1. BaSr3Ca8 (Cm): r2SCAN average volume of barium atoms by Bader partitioning 45.6 Å^3, average volume of strontium atoms by Bader partitioning 36.7 Å^3, average volume of calcium atoms by Bader partitioning 51.6 Å^3
2. Cs3Fe2S4 (Pnma, No. 62): r²SCAN+rVV10 average volume of cesium atoms by Bader partitioning 36.1 Å^3, average volume of iron atoms by Bader partitioning 12.1 Å^3, average volume of sulfur atoms by Bader partitioning 33.0 Å^3
3. NaB13C2 (Imma): r2SCAN average volume of sodium atoms by Bader partitioning 7.6 Å^3, average volume of boron atoms by Bader partitioning 6.8 Å^3, average volume of carbon atoms by Bader partitioning 14.5 Å^3
4. Ti4Ru3Zn (Pmmm): r2SCAN average volume of titanium atoms by Bader partitioning 9.7 Å^3, average volume of ruthenium atoms by Bader partitioning 20.6 Å^3, average volume of zinc atoms by Bader partitioning 16.4 Å^3
5. Ta2Se8I (I422): r²SCAN+rVV10 average volume of tantalum atoms by Bader partitioning 13.0 Å^3, average volume of selenium atoms by Bader partitioning 27.7 Å^3, average volume of iodine atoms by Bader partitioning 42.7 Å^3
6. Tb7CoI12 (R-3, No. 148): r²SCAN+rVV10 average volume of terbium atoms by Bader partitioning 19.1 Å^3, average volume of cobalt atoms by Bader partitioning 30.4 Å^3, average volume of iodine atoms by Bader partitioning 46.8 Å^3
7. Cs2ZnPdF6 (Fm-3m, No. 225): r2SCAN average volume of cesium atoms by Bader partitioning 28.5 Å^3, average volume of zinc atoms by Bader partitioning 8.7 Å^3, average volume of palladium atoms by Bader partitioning 14.7 Å^3, average volume of fluorine atoms by Bader partitioning 13.1 Å^3
8. Mn2PdCuSb2 (R3m): r2SCAN average volume of manganese atoms by Bader partitioning 13.8 Å^3, average volume of palladium atoms by Bader partitioning 20.3 Å^3, average volume of copper atoms by Bader partitioning 15.3 Å^3, average volume of antimony atoms by Bader partitioning 26.7 Å^3
9. FeIn2AlO6 (R3, No. 146): r²SCAN+U average volume of iron atoms by Bader partitioning 7.7 Å^3, average volume of indium atoms by Bader partitioning 11.7 Å^3, average volume of aluminum atoms by Bader partitioning 3.3 Å^3, average volume of oxygen atoms by Bader partitioning 12.3 Å^3
10. K14Fe4O13 (P2_1/c, No. 14): r²SCAN+U average volume of potassium atoms by Bader partitioning 20.7 Å^3, average volume of iron atoms by Bader partitioning 9.8 Å^3, average volume of oxygen atoms by Bader partitioning 18.9 Å^3
11. Ni6RhZn (Fmmm, No. 69): r2SCAN average volume of nickel atoms by Bader partitioning 10.8 Å^3, average volume of rhodium atoms by Bader partitioning 14.8 Å^3, average volume of zinc atoms by Bader partitioning 10.5 Å^3
12. YRh3Zn2 (P6/mmm): r2SCAN average volume of yttrium atoms by Bader partitioning 15.8 Å^3, average volume of rhodium atoms by Bader partitioning 19.4 Å^3, average volume of zinc atoms by Bader partitioning 12.6 Å^3
13. FeV3O8 (Cm, No. 8): r²SCAN+U average volume of iron atoms by Bader partitioning 7.6 Å^3, average volume of vanadium atoms by Bader partitioning 7.0 Å^3, average volume of oxygen atoms by Bader partitioning 13.5 Å^3
14. LiSr2Pt2Al (Ibam, No. 72): r2SCAN average volume of lithium atoms by Bader partitioning 3.6 Å^3, average volume of strontium atoms by Bader partitioning 20.9 Å^3, average volume of platinum atoms by Bader partitioning 42.5 Å^3, average volume of aluminum atoms by Bader partitioning 8.3 Å^3
15. AuIrBr4 (C2/c, No. 15): r²SCAN+rVV10 average volume of gold atoms by Bader partitioning 32.5 Å^3, average volume of iridium atoms by Bader partitioning 16.4 Å^3, average volume of bromine atoms by Bader partitioning 31.3 Å^3
16. Ta5N6 (P63/mcm): r2SCAN average volume of tantalum atoms by Bader partitioning 10.8 Å^3, average volume of nitrogen atoms by Bader partitioning 11.2 Å^3
17. Ni3Te4 (Fd-3m): r2SCAN average volume of nickel atoms by Bader partitioning 13.6 Å^3, average volume of tellurium atoms by Bader partitioning 27.7 Å^3
18. Nb14WPt (Cmmm): r2SCAN average volume of niobium atoms by Bader partitioning 17.0 Å^3, average volume of tungsten atoms by Bader partitioning 20.3 Å^3, average volume of platinum atoms by Bader partitioning 22.7 Å^3
19. TiNi6In (P-6m2, No. 187): r2SCAN average volume of titanium atoms by Bader partitioning 9.4 Å^3, average volume of nickel atoms by Bader partitioning 12.2 Å^3, average volume of indium atoms by Bader partitioning 13.7 Å^3
20. SrNiZn (P-6m2): r2SCAN average volume of strontium atoms by Bader partitioning 20.0 Å^3, average volume of nickel atoms by Bader partitioning 23.8 Å^3, average volume of zinc atoms by Bader partitioning 22.9 Å^3
21. Sr2PdCuSb2 (P-6m2, No. 187): r²SCAN+rVV10 average volume of strontium atoms by Bader partitioning 19.9 Å^3, average volume of palladium atoms by Bader partitioning 26.3 Å^3, average volume of copper atoms by Bader partitioning 20.7 Å^3, average volume of antimony atoms by Bader partitioning 35.8 Å^3
22. Na3Cd2PaS6 (C2/m, No. 12): r2SCAN average volume of sodium atoms by Bader partitioning 9.2 Å^3, average volume of cadmium atoms by Bader partitioning 16.7 Å^3, average volume of protactinium atoms by Bader partitioning 18.4 Å^3, average volume of sulfur atoms by Bader partitioning 30.4 Å^3
23. TlLaO (P4/nmm, No. 129): r2SCAN average volume of thallium atoms by Bader partitioning 36.4 Å^3, average volume of lanthanum atoms by Bader partitioning 21.5 Å^3, average volume of oxygen atoms by Bader partitioning 14.0 Å^3
24. La2PdPt3As4 (P-4m2, No. 115): r2SCAN average volume of lanthanum atoms by Bader partitioning 21.3 Å^3, average volume of palladium atoms by Bader partitioning 18.6 Å^3, average volume of platinum atoms by Bader partitioning 21.6 Å^3, average volume of arsenic atoms by Bader partitioning 17.9 Å^3